Zn2AuInTe4 (space group I-42m) by r²SCAN => ΔE$_{f}$ -0.42 eV per atom
BaCo$_{2}$Mn$_{2}$O$_{8}$ (space group C2/m) by r²SCAN+U => ΔE$_{f}$ -1.89 eV per atom
Sr$_{5}$Rh$_{2}$Pd$_{2}$Ge$_{4}$H$_{5}$F (space group I$\bar{4}$m2) by PBEsol => ΔE$_{f}$ -0.92 eV per atom
FeSn$_{2}$SbO$_{8}$ (space group Cmmm) by r²SCAN+U => ΔE$_{f}$ -1.82 eV per atom
dititanium carbide (Ti$_{2}$C) (space group P4$_{2}$/mnm) by r²SCAN => ΔE$_{f}$ -0.73 eV per atom
KTmMo$_{2}$O$_{8}$ (space group Pbcn) by HSE06 => ΔE$_{f}$ -2.46 eV per atom
ordered GaSe$_{0.75}$S$_{0.25}$ (space group P2/m) by HSE06+D3 => ΔE$_{f}$ -0.67 eV per atom
CuB6Se2 (space group Aea2, #41) by r²SCAN => ΔE$_{f}$ -0.22 eV per atom